Simulation summary

compound; symmetry; system; method; remark; volume [Å³ per atom]
ordered In0.5Ga0.5Se; No. 227; -; PET-OMat-S (machine-learned potential); -; 24.2
GaBAs2; No. 160; -; r2SCAN meta-GGA; -; 18.1
Pt2PdTeSe5; No. 8; -; HSE06 hybrid DFT; doubtful: it relaxed to a cell whose proportions differ from the given one's by over 8%; 21.9
LiOsI6; R-3m; at 1 GPa; r2SCAN meta-GGA; -; 41.9
SrMnGa; No. 129; -; SevenNet-0 (machine-learned potential); -; 25.0
La2Cu2Au3; C2/m; -; DFT (PBEsol); -; 20.1
MgHg3Se3Te; No. 156; biaxially strained by -1.5% in the (11-20) plane; r2SCAN meta-GGA; -; 29.9
ordered GaTe0.5Se0.5; No. 186; biaxially strained by -0.8% in the (0001) plane; rev-vdW-DF2; -; 27.6
Gd2TaNbO8; No. 3; -; DFT (PBEsol); -; 12.4
MgRh4In3; Cmmm; -; r2SCAN meta-GGA; -; 16.1
Ta3WS6; No. 146; -; DFT (PBEsol); -; 17.1
Na2ZrSeO6; No. 148; biaxially strained by -2% in the (0001) plane; DFT (PBEsol); -; 10.8
Ti12Cu3Ni; No. 139; uniaxial [110] strain of +1%; HSE06 hybrid DFT; -; 15.7
ordered Mg0.5Cd0.5Te; No. 31; -; DFT (PBEsol); -; 33.8
Rb3KCu2P2; No. 6; -; BEEF-vdW; -; 30.3
ScZrTaO6; No. 102; pressurized to 15 GPa; DFT (PBEsol); -; 11.3